Simulation summary

formula  symmetry  system  method  result
cubic perovskite BaSnO3  -  +1.2% biaxial strain in the (110) plane  PBEsol  E_strain 3.568 meV atom⁻¹; half-trace of the in-plane stress tensor (compression negative) 3.545 GPa
B20 RuSi  -  -2.25% biaxial strain in the (001) plane, other dimensions held  PBEsol  E_strain 23.18 meV atom⁻¹; half-trace of the in-plane stress tensor (compression negative) -13.43 GPa
Cd4Hg2SeTe5  No. 156  +1.2% biaxial strain in the (0001) plane  MACE-MPA-0 (machine-learned potential)  E_strain 2.120 meV atom⁻¹; half-trace of the in-plane stress tensor (compression negative) 0.784 GPa
Sn3Se4Te2  P-3m1  +1% biaxial strain in the (0001) plane  PBE+D3(BJ)  E_strain 1.363 meV atom⁻¹; half-trace of the in-plane stress tensor (compression negative) 0.723 GPa
BaSrCuO3  Imm2  -2.25% biaxial strain in the (001) plane  SevenNet-l3i5 (machine-learned potential)  E_strain 8.258 meV atom⁻¹; half-trace of the in-plane stress tensor (compression negative) -3.741 GPa
delta′-Ti2N  No. 141  +0.8% biaxial strain in the (001) plane  PET-MAD-S 1.6 (machine-learned potential)  E_strain 1.977 meV atom⁻¹; half-trace of the in-plane stress tensor (compression negative) 3.086 GPa
SnO  No. 31  +0.5% uniaxial strain along [001]  PBE+D3(BJ)  E_strain -0.023 meV atom⁻¹; uniaxial stress (tension positive) 0.060 GPa
In2GaAlO6  No. 187  -1% biaxial strain in the (11-20) plane  PBEsol  E_strain 2.172 meV atom⁻¹; half-trace of the in-plane stress tensor (compression negative) -2.832 GPa
HgZnS2  P3m1  +2% biaxial strain in the (11-20) plane  LDA  E_strain 5.826 meV atom⁻¹; half-trace of the in-plane stress tensor (compression negative) 2.272 GPa
V2H  No. 21  -2.4% biaxial strain in the (100) plane  PET-MAD-S 1.6 (machine-learned potential)  E_strain 9.840 meV atom⁻¹; half-trace of the in-plane stress tensor (compression negative) -7.707 GPa
Fe2Co3Ni3  No. 47  -1.2% uniaxial strain along [100]  PET-OMat-S (machine-learned potential)  E_strain 0.546 meV atom⁻¹; uniaxial stress (tension positive) -1.330 GPa
MgGeN2  No. 14  -2% biaxial strain in the (010) plane  PBEsol  E_strain 6.047 meV atom⁻¹; half-trace of the in-plane stress tensor (compression negative) -3.498 GPa